{"formula": "the gas-phase ion-pair formation e⁻ + C2F5Cl → CF3CFCl⁺ + F⁻ + e⁻", "case": "parent molecule: chloropentafluoroethane", "xc": "r2SCAN-D4//ωB97X-D3(BJ)", "remark": "not checked against measurements", "thermochemical threshold at 0 K [eV]": 10.51}
{"formula": "the aqueous cleavage of the Ge-O bond of Ge(GeH3)3-OH (a cluster model of germanium) by H3PO4", "case": "3 further explicit waters, etchant at 1 mol/L, associative path", "xc": "B3LYP-D4/C-PCM", "remark": "this method missed its lab check; rough, as its top isn't a saddle", "free-energy increase ΔG at 25 °C between the two states identified by ωB97M-V as setting the barrier [kJ mol⁻¹]": 47.8}
{"formula": "amorphous TiO2 with 4.1 OH/nm²", "case": "inhibitor layer of butanethiol (bound by BuSH + OH* → C4H9S* + H2O), surface cell area 1.46 nm²", "xc": "r2SCAN+rVV10", "remark": "this method missed its lab check on layers' densities and losses; one patch of a glass that a learned potential made; the full layer is unfavourable at 200 °C and 100 Pa", "saturation coverage, until sites run out or further molecules gain over 0.6 eV less than the first [molecules per nm²]": 2.7}
{"formula": "V_Si near the interface of 4H-SiC with SiO2 on both polar c-plane faces", "case": "depth 5.8 Å in 4H-SiC from interface 1, Si-face (0001) 4H-SiC/SiO2, 4-fold C-coordinated site", "xc": "HISS", "remark": "one site in one model; a metastable level in HSE06; the same calculation in HSE06 missed its lab check", "thermodynamic transition level ε(-1/-2) relative to the 4H-SiC valence band maximum [eV]": 2.73}
{"formula": "beta-Si3N4", "case": "B in an interstitial position (B_i)", "xc": "DD-RSH-CAM", "remark": "a lower state may be missing; this method missed its lab check", "highest stable charge state [e]": 3, "lowest value of q among the stable charge states [e]": -3}
{"formula": "indium zinc oxide (amorphous, 2 In per 1 Zn)", "case": "O atom (bonded to 4 In; 2.85 Å from the defect) at interstitial H (charge -1; as a hydroxyl; nearest metals In at 2.6 Å, Zn at 2.7 Å, In at 2.7 Å, In at 2.7 Å and Zn at 2.8 Å)", "xc": "r2SCAN meta-GGA", "remark": "such values missed their lab check; a learned potential made the glass; it may ionize in a larger cell; metals trap two of the electrons, and in HSE06 such forms are almost never as stable as charge +1", "¹⁷O quadrupolar coupling constant C_Q [MHz]": 1.81, "electric-field-gradient (EFG) asymmetry η": 0.66}
{"formula": "first transition state in the aqueous cleavage of the Si-Si bond of Si(SiH3)(SnH3)(OH)-SiH3 (a cluster model of SiGeSn) by OH⁻", "case": "3 further explicit waters, etchant at 1 mol/L, associative path; at this point: Si-O forms and H transfer", "xc": "B3LYP-D4/C-PCM", "Si–Si distance to the leaving group [angstrom]": 2.339, "imaginary frequency magnitude [cm^-1]": 668, "bond-forming Si–O distance [angstrom]": 2.749, "angle between the forming bond and the leaving-group bond [deg]": 73}
{"formula": "HfZrO4", "sg": "No. 7", "case": "C-H pair (C_O–H_i), polar orthorhombic phase, Hf and Zr in alternate (001) planes, charge -3, on the O site with 2 Hf at 2.13 to 2.25 Å and 2 Zr at 2.13 to 2.26 Å, atom: C with 2 Zr at 2.09 to 2.12 Å, 2 Hf at 2.10 to 2.15 Å and 3 O at 2.67 to 2.71 Å, part of the defect", "xc": "r2SCAN meta-GGA", "net Bader charge on C in the ground state [e]": -1.79}
{"formula": "low-density amorphous InGaZnO4 (4.75 g/cm³)", "case": "O atom (bonded to 2 In and 2 Zn; 2.70 Å from the defect) at an O vacancy holding one H (charge +1; as H on metal; the missing O was bonded to 1 In and 3 Zn; nearest metals Zn at 1.9 Å, In at 1.9 Å, Zn at 2.0 Å, Zn at 3.1 Å and Zn at 3.2 Å)", "xc": "r2SCAN meta-GGA", "remark": "not checked against measurements; a learned potential made the glass; without the cell's charged background, about 0.2 eV higher per unit of positive charge; with the core hole its sign may differ", "O 1s BE shift (initial state only) vs. mean O BE of the defect-free film [eV]": 0.06, "O 1s binding energy shift in the initial-state approximation, relative to the same atom without the defect [eV]": -0.04}
{"formula": "Hf5Si3", "sg": "No. 193", "xc": "rev-vdW-DF2", "ΔEf [eV/atom]": -0.73, "measured": "formation enthalpy -559 kJ/mol (298 K)"}
{"formula": "indium zinc oxide (amorphous, 1 In per 1 Zn)", "case": "In atom (bonded to 5 O; to 4 O without the defect; 3.06 Å from the defect) at an O vacancy holding two H (charge +2; as one H on metal and a hydroxyl; the missing O was bonded to 4 In; nearest metals In at 1.9 Å, In at 2.2 Å, In at 2.3 Å, In at 2.3 Å and Zn at 3.5 Å)", "xc": "r2SCAN meta-GGA", "remark": "not checked against measurements; a learned potential made the glass; without the cell's charged background, about 0.2 eV higher per unit of positive charge; with the core hole its sign may differ", "In 1s BE shift (initial state only) vs. mean In BE of the defect-free film [eV]": -0.03, "In 1s binding energy shift in the initial-state approximation, relative to the same atom without the defect [eV]": -0.09}
{"formula": "gallium zinc oxide (amorphous, 2 Ga per 1 Zn)", "case": "Ga atom (bonded to 4 O; 3.90 Å from the defect) at interstitial H (charge -1; as a hydroxyl; nearest metals Ga at 2.5 Å, Ga at 2.5 Å, Zn at 2.9 Å, Ga at 3.0 Å and Ga at 3.2 Å)", "xc": "r2SCAN meta-GGA", "remark": "not checked against measurements; a learned potential made the glass; metals trap two of the electrons, and in HSE06 such forms are almost never as stable as charge +1; includes a lasting rearrangement of the glass; without the cell's charged background, about 0.2 eV higher per unit of positive charge; with the core hole its sign may differ", "Ga 1s BE shift (initial state only) vs. mean Ga BE of the defect-free film [eV]": 0.10, "Ga 1s binding energy shift in the initial-state approximation, relative to the same atom without the defect [eV]": -0.03}
{"formula": "near-interface hydrogen interstitial in HfO2/SiO2/strained Si0.75Ge0.25(001) (lattice-matched in plane to Si)", "case": "in Si0.75Ge0.25, 6.6 Å from the lower Si0.75Ge0.25(001)/SiO2 interface (no. 4), bonded to 2 Si for q = +1 and 1 Si for q = -1", "xc": "HISS", "remark": "one site in one model; the same calculation in HSE06 missed its lab check", "ε(+1/-1) − E_VBM, Si0.75Ge0.25 [eV]": 0.75}
{"formula": "splitting of surface-bound HCl into chlorine and hydrogen adatoms on the (111) face of iridium already carrying 5.8 CO per square nanometer", "case": "supercell area of 1.03 nm²", "xc": "harmonic transition-state theory on rev-vdW-DF2", "remark": "this method missed its lab check on clean surfaces' barriers; any barrier to entering the layer is left out", "log10(reaction probability per collision from the gas) at 300 °C, site blocking by the layer ignored": -0.4}
{"formula": "conversion of H2O2 and SiH2(OH)(SiH2SiH3) to H2O and SiH2(OH)(OSiH2SiH3) in an aqueous medium", "case": "undissociated species, c = 1 mol/L, pure H2O as implicit solvent only", "xc": "DLPNO-CCSD(T)/CBS//B3LYP-D4 plus ωB97M-V/SMD solvation", "remark": "checked against only a few measurements", "ΔG at 25 °C [kJ mol⁻¹]": -532.3}
{"formula": "Cu2O(100) with 5.6 bridging OH/nm² (model of native copper oxide)", "case": "reaction C3H9OSi* + H* → C3H10OSi at a full inhibitor layer of (dimethylamino)trimethylsilane (bound by SiMe3(NMe2) + H* → SiC3H9* + C2H7N; 2.8 per nm²), surface cell area 1.43 nm²", "xc": "transition-state theory on r2SCAN+rVV10", "remark": "this method missed its lab check on layers' densities and losses; a lower path may exist; an unconfirmed saddle; with estimated vibrations", "log10 of the net rate per site in s⁻¹ at 150 °C, ignoring competing reactions": -16.0, "log10 of the net rate per site in s⁻¹ at 250 °C, ignoring competing reactions": -9.3, "log10 of the net rate per site in s⁻¹ at 350 °C, ignoring competing reactions": -4.8, "log10 of the net rate per site in s⁻¹ at 450 °C, ignoring competing reactions": -1.5}